Calculated properties

Task: estimate the r²SCAN result for Cu2KH3P2O8F2 [C2/m].
Answer: net magnetization 0.00 μ_B/atom

Task: estimate the r²SCAN result for BPH [R3m].
Answer: net magnetization 0.00 μ_B/atom

Task: estimate the r2SCAN+U result for V2ZrMg2O6 [Pnma].
Answer: net magnetization 0.00 μ_B/atom

Task: estimate the r²SCAN result for Pb2ZnSeF4 [Pmn21].
Answer: net magnetization 0.00 μ_B/atom

Q: What does r²SCAN give for Ta8Si4BiSb3 [I422]?
A: The net magnetization is 0.00 μ_B/atom.

Task: estimate the r²SCAN result for SnCa2SrTe4 [Pmm2].
Answer: net magnetization 0.00 μ_B/atom

Q: What does r2SCAN+rVV10 give for Zr4CsSi4Te4 [Cmmm]?
A: The net magnetization is 0.00 μ_B/atom.

Task: estimate the r²SCAN result for SrLa3Cr2Ru2O12 [P1].
Answer: net magnetization 0.15 μ_B/atom